Simulation summary

oxygen interstitial near the heterointerface of an amorphous SiO2 film on amorphous InGaZnO4, 5.1 Å into the amorphous InGaZnO4 from interface 1, bonded to 1 O at charge +2, bonded to 1 Ga + 1 In + 1 Zn at charge 0, Fermi level at the VBM of amorphous InGaZnO4, against O2 molecules by HISS (remark: one site in one model; the defect moves or rebonds away from this site; not checked against measurements) -> defect formation energy in charge state 0 1.16 eV
solid C6H12BNO3 (SMILES C1C[N+]23CCO[B-]2(O1)OCC3), molecular crystal, space group Pca21, 4 formula units per primitive cell by r2SCAN-D4//rev-vdW-DF2 (remark: the same calculation in rev-vdW-DF2 missed its lab check on differences between like compounds; the molecule's bonding changes as it leaves the crystal) -> static-lattice sublimation energy 117.3 kJ mol⁻¹, subl. enthalpy (298 K) 110.3 kJ mol⁻¹, D4 London dispersion contribution to the sublimation energy (no vibrations) 45.9 kJ mol⁻¹
rutile SnO2 (P42/mnm), N on O's site next to Sb on Sn's site, charge +1, spin 1/2, about Cs symmetry, nucleus: Sn with 6 O at 2.05 to 2.09 Å, 4.71 Å from the atom with the most spin by DD-PBE0 on HSE06 geometries -> Voronoi spin population of the atom -0.001 electrons
reaction Ni(EtCp)2(g) + 28 H2O(g) → Ni(s) + 14 CO2(g) + 37 H2(g) by ωB97M(2) with measured sublimation enthalpies (remark: the same calculation in ωB97M-V missed its lab check) -> ΔH(298 K) of reaction 11.49 eV
single Sn adatom at a type-A step edge (square microfacet) of Pd(111) by transition-state theory on r2SCAN+rVV10 with PBEsol's prefactor (remark: this method missed its lab check on barriers; the slab's magnetism may be an artefact) -> step-edge diffusion hop rate per path along the lower side of the step at 25 °C 820000 s⁻¹, step-edge diffusion hop rate per path along the lower side of the step at 100 °C 1.7e+07 s⁻¹, step-edge diffusion hop rate per path along the lower side of the step at 250 °C 5.3e+08 s⁻¹, step-edge diffusion hop rate per path along the lower side of the step at 400 °C 3.6e+09 s⁻¹
the reaction Ru(CH2CHCHCH2)(CO)3* → Ru(CH2CHCHCH2)(CO)2* + CO* on Ru(0001) precovered with 10.1 O per nm², 1.59 nm² cell by rev-vdW-DF2 (remark: this method missed its lab check on clean surfaces' barriers; a ligand is bound by another atom than usual; the barrier may be too high, as the path starts above the reactants' lowest state; the saddle has no imaginary mode on a rigid slab) -> activation energy from the adsorbed reactant 0.46 eV
In-Zn-O in the amorphous phase (In:Zn at. ratio 1:2), Zn atom (bonded to 5 O; to 4 O without the defect; 3.40 Å from the defect) at an O vacancy (charge +2; the missing O was bonded to 2 In and 2 Zn; nearest metals In at 2.2 Å, Zn at 2.2 Å, In at 2.3 Å, Zn at 2.8 Å and Zn at 3.4 Å) by HSE06 on r2SCAN geometries (remark: such values missed their lab check; a learned potential made the glass) -> C_Q(⁶⁷Zn) 31.6 MHz
IrSi (iridium monosilicide) (No. 62), freestanding 1.33-nm-diameter nanowire oriented along the [010] direction, 32 atoms per unit cell, composition Ir16Si16 by r2SCAN (remark: not checked against measurements) -> energy ΔE above the bulk crystalline phase (T = 0 K) 0.656 eV atom⁻¹, surface excess energy based on nominal area at 0 K 2.47 J m-2
aqueous conversion of [TiO(C6H5NO2)(H2O)4]²⁺ (octahedral, singlet, ligand bound by 1 carboxyl O, protonated at ring N) to [Ti(C6H5NO2)(OH)2(H2O)3]²⁺ (octahedral, singlet, ligand bound by 1 carboxyl O, protonated at ring N), balanced by liquid water; ligand, in any protonation state: picolinate by ωB97M-V/SMD//B3LYP-D4 with 12 explicit outer waters and a learned potential's vibrations (remark: not checked against measurements; unsure by about 10 kJ/mol) -> standard-state Gibbs free energy change (25 °C) 19.0 kJ mol⁻¹
amorphous In-Ga oxide (In:Ga = 1:2), O atom (neighbours Ga at 1.92 Å (which has 5 O), In at 2.13 Å (6 O), In at 2.20 Å (5 O); 3.28 Å from the defect) at an O vacancy holding one H (charge -1; as H on metal; the missing O was bonded to 2 In and 2 Ga; nearest metals In at 1.8 Å, Ga at 2.0 Å, In at 2.1 Å, Ga at 2.5 Å and Ga at 3.7 Å) by LAK ΔSCF on r2SCAN geometries (remark: not checked against measurements; a learned potential made the glass; metals trap two of the electrons, and in HSE06 such forms are almost never as stable as charge +1; without the cell's charged background, about 0.2 eV higher per unit of positive charge) -> O 1s BE shift vs. mean O BE of the defect-free film -1.06 eV
P-for-Si substitution at a Si dangling bond with three C back-bonds near the Al2O3/4H-SiC(0001) interface, 0.9 Å from the Al2O3/4H-SiC(0001) Si-face interface (interface 1), on the 4H-SiC side by HSE06 (remark: one site in one model) -> M_tot (spin) for charge state +2 0.00 μ_B, closest-neighbor bond length of the P atom, to C, charge state +2 1.721 Å, net atomic charge on the P atom from IAO population analysis, charge state +2 1.34 e
In-Zn-O in the amorphous phase (In:Zn at. ratio 2:1), O atom (bonded to 2 In and 2 Zn; 2.93 Å from the defect) at interstitial H (charge +1; as a hydroxyl; nearest metals Zn at 2.4 Å, Zn at 2.5 Å, Zn at 2.5 Å, In at 2.8 Å and Zn at 2.9 Å) by LAK on r2SCAN geometries (remark: such values missed their lab check; a learned potential made the glass; the sign means little, as η is near 1) -> oxygen-17 quadrupolar coupling C_Q 2.02 MHz
complex of Ru(C2H5)Cl3 with Al(C2H5)2Cl formed when RuCl4 and Al(C2H5)3 exchange ligands in the gas phase, multiplicity = 1 by ωB97X-D3(BJ) -> d(Al–Cl) for the bond formed by the reaction 2.25 Å, MBO(Al–Cl) for the bond formed during the reaction 0.66
amorphous In-Ga-Zn oxide (In:Ga:Zn = 1:3:6), Ga atom (bonded to 4 O at 1.83 to 1.91 Å) (the lower in coupling of 2 such), defect-free, quenched sample 5 by r2SCAN (remark: such values missed their lab check; a learned potential made the glass) -> nuclear quadrupole coupling constant C_Q of ⁷¹Ga 11.1 MHz, asymmetry parameter of the nuclear quadrupole interaction 0.63
bixbyite indium oxide (No. 206), W on the In site next to an O interstitial, charge +1, C1 symmetry, local vibrational mode: the highest of 5, mainly a stretch of W-O by HSE06 at r2SCAN's lattice (remark: its lab check passed, but had no case like this) -> harmonic wavenumber ν̃ 870 cm-1
tetragonal barium titanate, P at an interstitial site by HSE06 (remark: the perfect host is probably unstable at 0 K; a lower state may be missing; not converged with the cell's size; a charge may not be stable; the host's gap is unsure; this method missed its lab check) -> (−1/+2) charge transition level above the VBM 3.34 eV, (−1/+2) charge transition level below the CBM 0.00 eV
monoclinic hafnium oxide, S on the O site next to Sr on the Hf site, charge +1, spin 1/2, on the O site with 3 Hf at a mean 2.08 Å, about C1 symmetry, nucleus: S with 2 O at 1.66 to 2.03 Å, 3 Hf at 2.49 to 3.31 Å and 1 Sr at 2.74 Å, part of the defect and with the most spin by PBEsol on HSE06 geometries (remark: this charge is never the stable one) -> ³³S NQCC -45.8 MHz, Voronoi spin population of the atom 0.443 electrons
wurtzite Al0.67Sc0.33N with Si on 4.17% of the cation sites and C on 4.17% of the anion sites, stress-free, one quasi-random Al30Sc16Si2C2N46 cell, uniform polarization reversal through the layered hexagonal structure by r2SCAN (remark: not checked against measurements) -> polarization reversal barrier 122.5 meV per formula unit, energy offset of the reversed-polarization state from the starting state, without dopant migration 17.1 meV per formula unit, spontaneous polarization P_s (half the switched charge along c) 109.7 μC cm⁻²
P21/c Hf0.5Zr0.5O2 co-doped with 12.5% Y on the cation sublattice and 6.25% F on the anion sublattice, fully relaxed, single Hf14Zr14Y4O60F4 SQS by HSE06 on r2SCAN+rVV10 geometries (remark: not checked against measurements) -> total energy difference with respect to the polar Pca2_1 polymorph -58.2 meV per formula unit
P63mc 4H-SiC with 2.78% Mg occupancy of the C sublattice (1.3×10²¹ cm⁻³), periodic array of neutral dopants, site beside 4 Si (quasi-cubic), at the undoped r2SCAN lattice, site symmetry 1, no spin-orbit coupling by HSE06 on r2SCAN geometries (remark: not checked against measurements; another form is close in energy, and other methods may prefer it) -> calculated band center of the lowest impurity band in the band gap, measured from the valence band maximum 1.59 eV, calculated bottom of the lowest impurity band in the gap, above the valence band edge 1.47 eV, calculated top of the lowest impurity-derived gap band above E_v 1.76 eV, filling fraction of the lowest-lying in-gap impurity band 100 %, percentage of the lowest impurity band in the gap residing on Mg 5 %, Mg-neighbor fraction of the lowest IB in the gap 42 %
amorphous oxide with a metal composition of In:Ga:Zn = 3:2:1, In atom (bonded to 6 O; 3.51 Å from the defect) at an O vacancy holding one H (charge +1; as H on metal; the missing O was bonded to 1 Ga and 3 Zn; nearest metals Ga at 1.8 Å, Zn at 2.1 Å, Zn at 2.4 Å, Zn at 2.5 Å and In at 3.2 Å) by r2SCAN (remark: not checked against measurements; a learned potential made the glass; without the cell's charged background, about 0.2 eV higher per unit of positive charge; with the core hole its sign may differ) -> In 1s binding energy shift in the initial-state approximation, relative to the In mean in the pristine film -0.01 eV, ΔE_B(In 1s, initial state) with respect to the same site in the defect-free cell -0.03 eV
Hf monomer on W(110) by r2SCAN+rVV10 (remark: this method missed its lab check on metal adatoms) -> E_ads (vs. isolated atom, negative = bound) -6.660 eV
bilayer of BiTeI (I-Bi-Te from the bottom) on BiTeI (Te-Bi-I from the bottom) midway between AbC AbC and AbC BcA stacking, site letters run upward through the stack, cations lowercase and anions uppercase by LDA (remark: not checked against measurements) -> energy difference ΔE from the AbC AbC configuration 21.98 meV per unit cell, interlayer separation measured between the facing planes of atoms 3.264 Å
anatase titanium dioxide, N on the O site, spin state with total moment 1 μB for defect charge +4 and 2 μB for defect charge +3, metastable form of the defect at charge +4 by r2SCAN (remark: it has rearranged away from the named sites; one charge is never the lowest (negative U); one vibration describes it poorly; the host also self-traps holes; from an extrapolated curve; such barriers missed their lab check, and real ones can be far lower) -> classical h⁺ capture barrier (CCD curve crossing, q_initial = +3) 0.07 eV, nonradiative hole capture barrier in the Marcus approximation, charge state +3 before capture 0.09 eV
Si-C bond rupture in the SiF3-CH2Cl model cluster by acid hydrolysis with H3O⁺(aq), representing a pristine or plasma-processed low-k film, 3 additional explicit H₂O, etchant at 1 mol L⁻¹, associative reaction path by PBE0-D3(BJ)/SMD//B3LYP-D4 (remark: this method missed its lab check; probably too high, as the hydronium must stay beside the bond) -> Gibbs energy of activation at 25 °C taken as the largest increase from the reactants or any preceding minimum 174.0 kJ mol⁻¹, log₁₀(k_TST/s⁻¹) per bond (25 °C, [etchant] = 1 M) -17.7
the reaction CH3CH2I* → CH2CH2I* + H* on Rh(111) precovered with 1.9 (Cp) per nm², 1.57 nm² cell by RPBE//rev-vdW-DF2 (remark: only an estimate, as no saddle converged; the clean surface's cell may differ in width; further bonds break past the saddle) -> transition-state destabilisation relative to the clean surface, both energies referenced to the gas (positive = less stable) 1.28 eV
diamond cubic Si (Fd-3m), interstitial C next to interstitial N, net spin 1 μB at charge 0 and 0 μB at charge -1 by HISS (remark: such values missed their lab check) -> PL FWHM (0 K, hole capture, initial charge -1) 0.17 eV
Ga-Zn-O in the amorphous phase (Ga:Zn at. ratio 1:2), O atom (neighbours Ga at 1.81 Å (which has 4 O), Zn at 1.91 Å (3 O), Zn at 1.93 Å (4 O); 3.91 Å from the defect) at an O vacancy holding one H (charge 0; as H on metal; the missing O was bonded to 1 Ga and 3 Zn; nearest metals Ga at 2.0 Å, Zn at 2.0 Å, Zn at 2.3 Å, Zn at 2.4 Å and Ga at 3.6 Å) by HSE06 on r2SCAN geometries (remark: not checked against measurements; a learned potential made the glass; this form is never the stable one in HSE06) -> ¹⁷O isotropic hfcc -35.5 MHz, principal ¹⁷O hyperfine coupling constant of smallest magnitude -28.4 MHz, ¹⁷O hyperfine principal value (intermediate in magnitude) -28.8 MHz, ¹⁷O hyperfine tensor eigenvalue of greatest magnitude -49.3 MHz
amorphous In-Zn oxide (In:Zn = 1:3), O atom (bonded to 1 In and 3 Zn at 1.92 to 2.16 Å), defect-free, quenched sample 6 by HSE06 on r2SCAN geometries (remark: such values missed their lab check; a learned potential made the glass; the sign means little, as η is near 1) -> oxygen-17 quadrupolar coupling C_Q 2.68 MHz
amorphous oxide with a metal composition of In:Ga:Zn = 1:2:1, O atom (neighbours Ga at 1.80 Å (which has 4 O), Ga at 1.83 Å (4 O), Zn at 1.94 Å (4 O)), defect-free, melt-quenched sample 5 by HSE06 ΔSCF on r2SCAN geometries (remark: not checked against measurements; a learned potential made the glass) -> O 1s BE shift vs. mean O BE of the defect-free film 0.23 eV
Ti3AlC(001)/a-HfO2/Ti3AlC(001) MIM structure, Ti atom (bonded to 1 H at 1.96 Å, 1 O at 2.04 Å, 1 C at 2.12 Å and 3 Al at 2.73 to 3.21 Å; bonded to the added H; in the electrode's outer plane) at interstitial H (0.9 Å outside the electrode's outer plane) in a stack by PBEsol ΔSCF on r2SCAN geometries (remark: atoms' shifts narrowly missed their lab check; one small model of the interface; the stack's own moments are left out) -> Ti 2p3/2 BE (vs. E_F, calibrated to one measured line) 455.02 eV, Ti 2p core-level shift relative to the mean binding energy inside the defect-free electrode 0.40 eV, Ti 2p binding energy shift due to initial-state effects, relative to the line averaged over the electrode interior before the defect is introduced 0.58 eV, final-state (FS) part of the titanium 2p photoemission shift from the average line inside the electrode before the defect is introduced -0.18 eV
AlF3 (aluminum fluoride), knocked-on fluorine atom, α-AlF3 lattice, atom bound to 2 Al, 176-atom simulation cell, 0 K, knock-on along [0.76 0.24 -1 0.91], 28° from the nearest bond direction, trajectory line passing 0.7 Å from the F atom 5.0 Å in front by r2SCAN molecular dynamics (remark: not checked against measurements) -> stored energy E_stored of the relaxed displacement damage from a primary knock-on atom of 46.9 eV 5.55 eV, stored energy E_stored of the relaxed displacement damage from a primary knock-on atom of 51.4 eV 5.65 eV